First-principles data

Formula; Symmetry; System; experimental value; Theory; Remark; Result
amorphous ternary oxide containing indium and gallium in a mole ratio of 1 to 2; -; "In atom (bonded to 7 O; 3.20 Å from the defect) at an O vacancy holding two H (charge 0; as two H on metals; the missing O was bonded to 2 Ga; nearest metals Ga at 1.7 Å, Ga at 1.9 Å, Ga at 2.6 Å, In at 3.4 Å and In at 3.5 Å)"; -; HSE06 on r2SCAN geometries; "such values missed their lab check, which had only other elements; a learned potential made the glass; includes a lasting rearrangement of the glass"; nuclear quadrupole interaction constant C_Q(¹¹⁵In) -77 MHz
ZnTe; F-43m; Co on Zn's site, net spin 3 μB at charge 0 and 2 μB at charge -1; -; r2SCAN; "from an extrapolated curve; such barriers missed their lab check, and real ones can be far lower"; classical electron trapping barrier from configuration-coordinate potential energy curves, defect charge 0 before capture 0.39 eV
SiH2Cl2* dissociation into SiH2Cl* and Cl* on the Si-terminated (112) surface of tetragonal WSi2 with 12.9 preadsorbed O atoms per nm²; -; lateral cell area: 1.24 nm²; -; harmonic transition-state theory on r2SCAN+rVV10//rev-vdW-DF2; "the same calculation in rev-vdW-DF2 missed its lab check on clean surfaces' barriers; the surface itself rearranges; the barrier may be too high, as the path starts above the reactants' lowest state; the layer rearranges into a higher form than its reference, and a lower one may exist; may include a further rebuilding of the surface"; "log10 k_fwd (s⁻¹) at 200 °C -13.6; log10 k_fwd (s⁻¹) at 300 °C -9.2; log10 k_fwd (s⁻¹) at 400 °C -6.1; 300 °C reverse rate constant per site at unit coverages, log10(k/s⁻¹) -11.2"
amorphous ternary oxide containing indium and gallium in a mole ratio of 2 to 1; -; "In atom (bonded to 6 O; 3.72 Å from the defect) at an O vacancy (charge +2; the missing O was bonded to 3 In and 1 Ga; nearest metals In at 2.4 Å, Ga at 2.5 Å, In at 2.5 Å, In at 2.6 Å and Ga at 3.3 Å)"; -; r2SCAN; "such values missed their lab check, which had only other elements; a learned potential made the glass; includes a lasting rearrangement of the glass"; "nuclear quadrupole interaction constant C_Q(¹¹⁵In) 267 MHz; quadrupolar asymmetry 0.28"
MgZn3Se4; P-43m; hafnium replacing magnesium (HfMg), alloy with ordered site occupancies; -; r2SCAN; -; Bader charge on Hf for defect charge state q = +2 2.07 e
MgO; Fm-3m; Ti on Mg's site next to a vacancy of Mg, in its lowest form at each charge; -; r2SCAN; not checked against measurements; "(0/-) defect level above the top of the valence band 3.49 eV; shift per unit pressure of the (0/-1) defect level measured from the valence band edge, ET − EV 13 meV/GPa; pressure dependence of the (0/-1) level depth below EC, d(EC − ET)/dP 48 meV/GPa"
amorphous In-Ga oxide (In:Ga = 1:1); -; O atom (bonded to 1 In and 2 Ga at 1.87 to 2.16 Å), defect-free, quenched sample 5; -; r2SCAN with semicore states; "such values missed their lab check; a learned potential made the glass"; ¹⁷O NMR quadrupolar coupling parameter C_Q 5.71 MHz
amorphous Ga-Zn oxide (Ga:Zn = 1:2); -; "O atom (neighbours Ga at 1.81 Å (which has 4 O), Zn at 1.91 Å (3 O), Zn at 1.93 Å (4 O); 3.91 Å from the defect) at an O vacancy holding one H (charge 0; as H on metal; the missing O was bonded to 1 Ga and 3 Zn; nearest metals Ga at 2.0 Å, Zn at 2.0 Å, Zn at 2.3 Å, Zn at 2.4 Å and Ga at 3.6 Å)"; -; LAK on r2SCAN geometries; "not checked against measurements; a learned potential made the glass; this form is never the stable one in HSE06"; "isotropic ¹⁷O hyperfine constant a_iso -36.2 MHz; smallest-magnitude principal value of the ¹⁷O hyperfine tensor -28.9 MHz; ¹⁷O HFC tensor principal value of intermediate magnitude -29.1 MHz; principal ¹⁷O HFCC (largest in magnitude) -50.6 MHz"
formation of CH3* and OH* from CH3OH* on molybdenum (110) precovered with CH2CHCH2 at an areal density of 2.7 × 10¹⁴ cm⁻²; -; lateral cell area: 1.12 nm²; -; harmonic transition-state theory on r2SCAN+rVV10//rev-vdW-DF2; "the same calculation in rev-vdW-DF2 missed its lab check on clean surfaces' barriers; only an estimate, as no saddle converged"; "log10 k_fwd (s⁻¹) at 200 °C 7.1; log10 k_fwd (s⁻¹) at 300 °C 8.4; log10 k_fwd (s⁻¹) at 400 °C 9.3; 300 °C reverse rate constant per site at unit coverages, log10(k/s⁻¹) -9.0"
a Ge dangling bond (backed by two Ge and one O) near the interface of GeO2 on Ge(001); -; 0.9 Å into the Ge from interface 1, total charge 0, reaction: among the atoms of Ge-H + HCl, a step that breaks Ge-H and O-H and forms Ge-Cl and H-H; -; r2SCAN; "one path at one site in one model; a more direct path may be much lower; not checked against measurements"; ETS − EIS 1.13 eV
amorphous ternary oxide containing indium and zinc in a mole ratio of 1 to 1; -; "In atom (bonded to 5 O; to 6 O without the defect; 2.52 Å from the defect) at an O vacancy (charge +2; the missing O was bonded to 4 In; nearest metals In at 2.3 Å, In at 2.5 Å, In at 2.7 Å, In at 2.8 Å and Zn at 3.1 Å)"; -; r2SCAN; "such values missed their lab check, which had only other elements; a learned potential made the glass; includes a lasting rearrangement of the glass; the sign means little, as η is near 1"; "nuclear quadrupole interaction constant C_Q(¹¹⁵In) -181 MHz; quadrupolar asymmetry 0.96"
Ge; Fd-3m; (100) surface, 19.9 Å slab, relaxed in the 1×1 cell, cut between atomic planes 1.42 Å apart; Ge (cubic, Fd-3m): work function 4.8 eV (300 K); r2SCAN; -; WF 4.57 eV
a shorted capacitor of polar (Pca21) Hf0.5Zr0.5O2 (001) between O-ended IrO2(100) electrodes; -; 8 cation planes thick, ordered alloy, rutile IrO2 strained to fit the film, abrupt single-domain model, polarization counted from cubic fluorite, with 1/2 O added and 1/2 H added for each outermost cation at its top interface, polarized away from the top interface; -; TASK on r2SCAN+rVV10 geometries; not checked against measurements; out-of-plane electric field in the film (negative when opposite to the polarization) -13.0 MV/cm
wurtzite GaN; -; boron–cadmium defect pair (BGa–CdGa), charge -1, C1 symmetry, local vibrational mode: the 3rd highest of 7; -; r2SCAN; may lie within the host's longitudinal optical band; "vibrational frequency in the harmonic approximation 757 cm^-1; ω_harm (defect B: ¹¹B → ¹⁰B) 766 cm^-1"
free-standing Hf0.5Zr0.5O2 slab (parent phase: antipolar orthorhombic Pbca, orientation: (100), cation layers: 6); -; indices based on a 10.0 × 5.2 × 5.1 Å unit cell, layered Hf/Zr ordering, 2 adsorbed NH3 per face, 27 Å² surface cell; -; r2SCAN+rVV10; "not checked against measurements; sensitive to the arrangement of H; the k-mesh can miss a band edge"; mean ionization potential (IP) of the top and bottom surfaces 4.63 eV
Si(100)-(2×1) with Br-saturated dimers (1 Br on each dimer Si); -; recoil ejection of SiBr from the surface, one run with SiBr recoiling as a unit at an initial 17.36 eV along the outward normal, bound to the surface by 3 Si–Si bonds, its Si starting 2.10 Å below the uppermost atom, 1.18 nm² supercell at 0 K; -; r2SCAN molecular dynamics; -; "force pulling the SiBr fragment back toward the surface at 77.09 fs 0.88 eV/Å; force pulling the SiBr fragment back toward the surface at 90.5 fs 0.45 eV/Å; force pulling the SiBr fragment back toward the surface at 103.54 fs 0.21 eV/Å"